hexagonal ZnTe [#186], uniaxial strain ∥ [11-20]: +2%, transverse dimensions constant by Stillinger-Weber (force field) => strain energy 2.874 meV per atom, σ (uniaxial, tension positive) 1.657 GPa
NaSrSb [#194], uniaxial strain ε = +0.5% along [1-100] by LDA => strain energy 0.043 meV per atom, σ (uniaxial, tension positive) 0.095 GPa
orthorhombic perovskite SrMoO3 [#74], under +2.25% shear between [100] and [001] by GGA-PBEsol => strain energy 2.198 meV per atom, shear stress σ_s 2.531 GPa
WRuCu [#107], +2% biaxial strain in (110), no Poisson relaxation by MACE-MPA-0 (machine-learned potential) => strain energy 19.46 meV per atom, mean in-plane normal stress in the tension-positive convention 10.54 GPa
chalcostibite CuSbS2, uniaxial strain ∥ [010]: -3.6%, transverse dimensions constant by CHGNet 0.3.0+D3(BJ) (machine-learned potential) (remark: doubtful: it relaxed to a cell whose proportions differ from the given one's by over 8%) => strain energy 6.779 meV per atom, σ (uniaxial, tension positive) -3.014 GPa
Mg2SnSiN4 [I-4], -3% biaxial strain in the (001) plane by vdW-DF2 => strain energy 13.57 meV per atom, mean in-plane normal stress in the tension-positive convention -5.764 GPa
TiNb2Mn3 [P4/mmm], +3.6% uniaxial strain along [001] by PET-OMat-S (machine-learned potential) => strain energy 16.04 meV per atom, σ (uniaxial, tension positive) 10.01 GPa
In3B2SbAs4 [#44], uniaxial strain ε = -2.4% along [100] by PET-OMAD-S (machine-learned potential) => strain energy 3.043 meV per atom, σ (uniaxial, tension positive) -1.722 GPa